DFT results

Within r2SCAN, an O atom (bonded to 1 Ga and 3 Zn; 2.95 Å from the defect) at interstitial H (charge +1; as a hydroxyl; nearest metals Ga at 2.5 Å, Zn at 2.7 Å, In at 2.9 Å, Ga at 3.0 Å and In at 3.0 Å) in a-InGaZnO4 at a low density of 5.24 g/cm³ (remark: not checked against measurements; a learned potential made the glass; without the cell's charged background, about 0.2 eV higher per unit of positive charge; with the core hole its sign may differ) is found to have an initial-state O 1s binding-energy shift (relative to its element's mean in the defect-free film) of 0.46 eV and an initial-state O 1s binding-energy shift (relative to the same atom without the defect) of 0.14 eV.